Computed values

According to HSE06, HgRbSbSe3(001) (P2_1/c) (outermost layer Sb, subsurface Se, from the bulk band edges) has an E_vac − E_CBM of 2.96 eV. According to HSE06, C13H9MnNO5(110) (Imma) (outermost layer H (out of C2H3), subsurface O, H, C (out of 3 C), 2 C (out of C2H3) and C, from the bulk band edges) has an E_vac − E_CBM of 3.12 eV. According to HSE06, MgV4O10·4H2O(010) (P-1) (outermost layer O, subsurface O and H, from the bulk band edges) has an E_vac − E_CBM of 3.84 eV. At the r2SCAN level, Nb4O15Sr5(01-11) (P-3c1) (outermost layer SrO2 (out of SrO3), subsurface O (out of SrO3) and O, from the bulk band edges) shows an E_vac − E_CBM of 2.11 eV. At the HSE06 level, chalcopyrite P2SiZn(110) (outermost layer P2SiZn, subsurface P2SiZn, from the bulk band edges) shows an E_vac − E_CBM of 3.91 eV. At the r2SCAN level, Hg2S3Zn(110) (Cmc2_1) (outermost layer HgZnS, subsurface S, from the bulk band edges) shows an E_vac − E_CBM of 5.21 eV. According to HSE06, MoO6Sr3(21-34) (R-3) (outermost layer Sr, subsurface SrO6, Sr and 2 Mo, from the bulk band edges) has an E_vac − E_CBM of 1.80 eV. At the r2SCAN level, the (10-11) surface of calcite-type GaBO3 (R-3c) (ending in half a plane of BO over O, from the bulk band edges) shows an E_vac − E_CBM of 3.25 eV. According to HSE06, Ba8HfO24Ti7(100) (I4mm) (outermost layer HfTi7O16, subsurface Ba8O8, from the bulk band edges) has an E_vac − E_CBM of 3.95 eV. At the r2SCAN level, CuO12P3Th2(100) (C2/c) (outermost layer a half-occupied layer of O, subsurface P, from the bulk band edges) shows an E_vac − E_CBM of 2.32 eV. According to r2SCAN, brannerite-type MgO6V2(010) (outermost layer MgO6V2, subsurface MgO6V2, from the bulk band edges) has an E_vac − E_CBM of 4.52 eV. According to HSE06, the (010) surface of MgCd3Te4 (Amm2) (ending in MgCdTe2 over Cd2Te2, from the bulk band edges) has an E_vac − E_CBM of 3.93 eV. According to HSE06, zircon-type O4ScV(110) (I4_1/amd) (outermost layer 2 O, subsurface ScV, from the bulk band edges) has an E_vac − E_CBM of 4.79 eV. According to HSE06, CaMn2P2(0001) (P-3m1) (outermost layer a half-occupied layer of Ca, subsurface P, from the bulk band edges) (remark: The ionisation energy lies outside the usual range, so it may be wrong) has an E_vac − E_CBM of 0.32 eV. According to HSE06, γ0-Li2O4SiZn(021) (outermost layer 2 Li, subsurface 2 O, from the bulk band edges) has an E_vac − E_CBM of 1.47 eV. At the HSE06 level, AuF6K(11-20) (R-3m) (outermost layer 2 F, subsurface KAuF2, from the bulk band edges) shows an E_vac − E_CBM of 6.46 eV.